{"formula": "(100)-oriented orthorhombic Hf0.5Zr0.5O2 on amorphous SiO2", "case": "Zr atom (bonded to 7 O at 1.99 to 2.62 Å; 3.3 Å from the defect's centre; 1.5 Å into the orthorhombic Hf0.5Zr0.5O2 from the interface) at an O vacancy with added N (charge +5; 1.0 Å into the amorphous SiO2 from the interface) in a stack", "xc": "PBEsol ΔSCF on HSE06 geometries", "remark": "atoms' shifts narrowly missed their lab check; one small model of the interface; the alloy is an ordered stand-in; includes a wider rearrangement of the stack; atoms move off their sites; the passivant doesn't stay bonded at the defect; a final state kept from drawing electrons into an empty level", "ΔEB(Zr 3d) relative to the mean defect-free o-Hf0.5Zr0.5O2 line [eV]": 1.28, "initial-state component of the Zr 3d BE shift with respect to the mean line in undefected orthorhombic Hf0.5Zr0.5O2 [eV]": 1.30, "final-state relaxation contribution to the Zr 3d binding energy shift relative to the average for atoms inside pristine orthorhombic Hf0.5Zr0.5O2 [eV]": -0.02}